At the r2SCAN meta-GGA level, Mn3AuN (space group Pm-3m) shows an average volume per atom of 13.0 A^3/atom.